W2N (I41/amd), randomly placed O atoms on N sites, 3.1 per 100 lattice sites, or 9% of the N sites by DFT (PBEsol) => typical distance from O to the nearest O 4.70 Å, typical distance from O to the nearest N 2.78 Å, typical distance from O to the nearest W 2.13 Å, typical distance from N to the nearest N 2.83 Å, typical distance from N to the nearest W 2.10 Å, typical distance from W to the nearest W 2.71 Å
gas-phase reaction Ti(NEtMe)(OMe)3 → Ti(NHMe)(OMe)3 + C2H4 by r2SCAN-D4//PBE0-D3(BJ) (remark: not checked against measurements) => activation enthalpy at 298 K (one step) 262.5 kJ/mol
aqueous-phase attack of the H2PO4⁻ ion that cleaves the Si–N bond of SiF3-NHSiH3 (a cluster representing silicon nitride), associative pathway, 3 additional explicit waters, etchant concentration 1 mol/L by ωB97M-V/C-PCM//B3LYP-D4 (remark: this method missed its lab check) => Gibbs energy of the reactant complex relative to the separated reactants (25 °C) 18.9 kJ/mol, Gibbs energy of the first transition state relative to the separated reactants (Si-O forms, 25 °C) 26.5 kJ/mol, Gibbs energy of the first intermediate relative to the separated reactants (adduct, 25 °C) -26.1 kJ/mol, Gibbs energy of the second transition state relative to the separated reactants (2 H transfers, 25 °C) 22.5 kJ/mol, Gibbs energy of the second intermediate relative to the separated reactants (adduct, 25 °C) -16.3 kJ/mol, Gibbs energy of the third transition state relative to the separated reactants (Si-O forms and H transfer, 25 °C) 5.2 kJ/mol
loss of one H atom from adsorbed SiH2I to the surface, forming SiHI* and H*, on Si-terminated MoSi2(112) in the tetragonal phase by RPBE//rev-vdW-DF2 => activation barrier from the adsorbed reactant 0.82 eV
wurtzite GaN (P63mc), vacancy of Ga next to interstitial H, charge -1, spin 1/2, about C1 symmetry, nucleus: Ga with 4 N at 1.92 to 1.95 Å, 1.94 Å from the atom with the most spin by HSE06 hybrid DFT (remark: the isotropic part lacks core polarization) => isotropic ⁶⁹Ga hyperfine coupling a -95.7 MHz, axial ⁶⁹Ga hyperfine coupling b (A∥ = a + 2b) 3.39 MHz
cubic GaAs (F-43m, No. 216), H_i at the 30° Ga-core Shockley partial, Burgers vector 1/6⟨112⟩, line along ⟨110⟩, glide plane (111), core structure: glide set, with its core atoms paired along the line, one defect per 16.0 Å of line by r2SCAN meta-GGA (remark: this method missed its lab check in Si; includes the potential of a charged line, which depends on the cell) => binding energy to the dislocation (positive if they attract, charge +1) 1.59 eV
clean (0001) surface of Ru, reaction OMe* → H2C=O* + H* (ligand's decomposition on a metal; following MeOH → OMe* + H), 1.01 nm² surface cell by RPBE//r2SCAN+rVV10 => activation barrier 0.82 eV, reverse barrier 0.66 eV
Hf-doped rocksalt AlN with Hf on 12.5% of cation sites and charge-compensating cation vacancies on 4.17%, no applied stress, one SQS realization with cell contents Al40Hf6N48 by r2SCAN meta-GGA (remark: not checked against measurements) => lattice constant a 4.132 Å
antipolar Pbca-ZrO2 with 12.5% of the host cations replaced by aluminum and 3.12% of the oxygen sites left vacant to compensate, no applied stress, one SQS realization with cell contents Zr28Al4O62 by r2SCAN+rVV10 (remark: not checked against measurements; the polar phase is strongly distorted) => energy relative to the polar Pca21 phase 36.6 meV per formula unit
interstitial H in amorphous Ga-Zn oxide (Ga:Zn = 1:5) by HSE06 hybrid DFT (remark: a learned potential made the glass; not checked against measurements; the RPA puts such levels lower in energy) => standard deviation over samples of the transition level (+1/-1, between each charge's most stable site, counting only the hydride at -1) 0.16 eV
trigonal Ni2Al3 (P-3m1, No. 164), 0.2 at.% Ni-rich by RPBE + transition-state theory with r2SCAN vibrations (remark: the same calculation in r2SCAN missed its lab check on diffusion in compounds; leaves out a mechanism that could be faster; a lower path may exist) => Arrhenius activation energy at 300 °C of the net-transport (not tracer) diffusivity of whole formula units (along c) 3.38 eV, log10 of the net-transport (not tracer) diffusivity of whole formula units in cm²/s at 100 °C (along c) -46.4, log10 of the net-transport (not tracer) diffusivity of whole formula units in cm²/s at 300 °C (along c) -29.7, log10 of the net-transport (not tracer) diffusivity of whole formula units in cm²/s at 400 °C (along c) -25.4
rock-salt MgO, Ti at the Mg position, +2 charge state, excluding phonon scattering by free carriers by r2SCAN + T-matrix and Boltzmann transport (remark: this method missed its lab check on dopants that give free carriers; the defect's scattering is probably a little low) => threshold defect concentration (lowering the lattice thermal conductivity at 300 K by 10%) 4.8e+19 cm⁻³, threshold defect concentration (lowering the lattice thermal conductivity at 300 K by 50%) 9.5e+20 cm⁻³
the gas-phase ion-pair formation e⁻ + AlMe(iBu) → Al(iBu)⁺ + CH3⁻ + e⁻ by ωB97M-V//ωB97X-D3(BJ) (remark: not checked against measurements) => thermochemical threshold energy at 0 K 8.94 eV
the reaction Ti(CH2)* → Ti* + CH2* on Si-terminated C49-TiSi2(021) (axes a < c < b) by rev-vdW-DF2 (remark: this method puts whole depositions too far uphill) => reaction energy (each species adsorbed separately) -0.02 eV
gas-phase electron-impact dissociative ionization e + ZnCl(OSiH3) → Zn(OSiH3)⁺ + Cl + 2e by r2SCAN-D4//ωB97X-D3(BJ) (remark: not checked against measurements) => thermochemical threshold energy at 0 K 13.30 eV
diamond cubic Si (Fd-3m, No. 227), Ga–vacancy pair, net magnetization 0 μB (q = +1), 1 μB (q = 0) by HISS (remark: such values missed their lab check) => emission width at 0 K (hole capture at charge 0) 0.11 eV